finite-field PBEsol gives those unreacted Si-H bonds that were held in place (9 per cell) around the step GeH4(g) → GeH3* + H* (at two bonded surface atoms (bare Ge and bare Ge)) on Si(110) slab with H atoms on the remaining surface sites (1.3 nm² cell) (remark: not checked against measurements; the product may have lower forms; each bond is taken as a local mode) a total infrared stretching intensity after the reaction step, polarised perpendicular to the surface of 55 km/mol.

HSE06-D3(BJ) on r2SCAN+rVV10 geometries predicts that MoSSe (Se-Mo-S upward) atop MoSSe (S-Mo-Se upward) in the stacking halfway from AbA BcB to AbA CaC (at -2% biaxial strain, sites lettered from the bottom, anions in capitals) (remark: not checked against measurements; sensitive to the layer spacing, which this method didn't relax) has an energy difference ΔE with respect to the AbA BcB stacking order of 24.20 meV per unit cell.